| Formula | Space group | Functional | Result |
|---|---|---|---|
| cubic aluminum nitride | F-43m | r2SCAN meta-GGA | electron mass in the lightest direction 0.38 mₑ; electron mass in the heaviest direction 0.38 mₑ; density-of-states mass of the electrons 0.80 mₑ; electrons' distance to the next band at their edge 5.00 eV; electrons' least distance to the next band, among the states near their edge 5.00 eV; hole mass in the lightest direction 1.38 mₑ |
| Pb-Bi compound Pb3Bi | Pm-3m | linear response in LDA | largest Stoner factor 0.24 |
| MgZn2O3 (magnesium zinc oxide) | Imm2 | r2SCAN, with polar phonons by Feynman's polaron | mass of the electrons' large polaron 0.325 mₑ; mass of the holes' large polaron 2.340 mₑ |
| ordered In0.75Ga0.25P | P-43m | r2SCAN meta-GGA | volume 24.3 Å³/atom |